At the HSE06 on r2SCAN geometries level, an O atom (bonded to 1 In, 2 Ga and 1 Zn; 4.00 Å from the defect) at interstitial H (charge -1; as a hydroxyl; nearest metals Zn at 2.3 Å, Ga at 2.3 Å, Ga at 2.5 Å, Ga at 2.6 Å and Zn at 2.9 Å) in InGaZnO4 (amorphous) (remark: such values missed their lab check; a learned potential made the glass; it may ionize in a larger cell; metals trap two of the electrons, and in HSE06 such forms are almost never as stable as charge +1) shows a nuclear quadrupole coupling constant C_Q of ¹⁷O of -4.06 MHz.